Computed values

We ran DFT-r2SCAN on PdZnMgO$_4$ (space group Imma) and found that its frequency of the strongest IR mode is 526 cm⁻¹, its integrated intensity of the strongest infrared absorption band is 1256 km/mol, its total intensity of the IR-active modes is 3588 km/mol and its maximum polar-mode LO frequency ω$_{LO}$ is 687 cm⁻¹.
When CuAu-ordered copper indium sulfide is calculated with DFT-r2SCAN, the frequency of the strongest IR mode is 302 cm⁻¹, the integrated intensity of the strongest infrared absorption band is 397 km/mol, the total intensity of the IR-active modes is 983 km/mol and the maximum polar-mode LO frequency ω$_{LO}$ is 329 cm⁻¹.
When MnRb$_3$F$_7$ (space group P4/mbm) is calculated with r²SCAN+U and HSE06, the frequency of the strongest IR mode is 614 cm⁻¹, the integrated intensity of the strongest infrared absorption band is 1037 km/mol, the total intensity of the IR-active modes is 2221 km/mol and the maximum polar-mode LO frequency ω$_{LO}$ is 676 cm⁻¹.
We ran DFT-r2SCAN on K$_4$P$_2$S$_6$·4H$_2$O (space group P2$_1$/c) and found that its frequency of the strongest IR mode is 3491 cm⁻¹, its integrated intensity of the strongest infrared absorption band is 4774 km/mol, its total intensity of the IR-active modes is 16482 km/mol and its maximum polar-mode LO frequency ω$_{LO}$ is 3610 cm⁻¹.
We ran DFT-r2SCAN on TiHf$_2$O$_6$ (space group P4$_2$/mnm) and found that its frequency of the strongest IR mode is 183 cm⁻¹, its integrated intensity of the strongest infrared absorption band is 4760 km/mol, its total intensity of the IR-active modes is 14633 km/mol and its maximum polar-mode LO frequency ω$_{LO}$ is 753 cm⁻¹.
We ran r²SCAN and HSE06 on RuNdBa$_2$O$_6$ (space group C2/m) and found that its frequency of the strongest IR mode is 512 cm⁻¹, its integrated intensity of the strongest infrared absorption band is 2615 km/mol, its total intensity of the IR-active modes is 13574 km/mol and its maximum polar-mode LO frequency ω$_{LO}$ is 710 cm⁻¹.
As measured, Ga0.5In0.5As (alloy, F-43m) has a zone-centre LO phonon of 33.8 meV (film, 300 K, GaAs-like mode, infrared reflection). When GaInAs$_2$ (space group I$\bar{4}$2d) is calculated with r²SCAN+rVV10 and r²SCAN, the frequency of the strongest IR mode is 251 cm⁻¹, the integrated intensity of the strongest infrared absorption band is 298 km/mol, the total intensity of the IR-active modes is 819 km/mol and the maximum polar-mode LO frequency ω$_{LO}$ is 275 cm⁻¹.
When Sm2O2Se (space group P-3m1) is calculated with DFT-r2SCAN, the frequency of the strongest IR mode is 342 cm⁻¹, the integrated intensity of the strongest infrared absorption band is 2058 km/mol, the total intensity of the IR-active modes is 3639 km/mol and the maximum polar-mode LO frequency ω$_{LO}$ is 545 cm⁻¹.